compound & case & method & remark & unrelaxed removal energy of neutral SiBr (all atoms fixed) [eV] \\
\hline
Si(111), with one H on each top Si atom, then modified (H replaced by Br: 7.8 per nm²) & recoil ejection of SiBr from the surface, kick along the outward normal to the group SiBr as a whole, which has 3 Si-Si bonds to the surface and whose Si lies 2.23 Å below the highest atom, 1.15 nm² cell at 0 K & PBEsol on r2SCAN geometries & the same calculation in r2SCAN missed its lab check on differences between elements' cohesive energies & 5.89 \\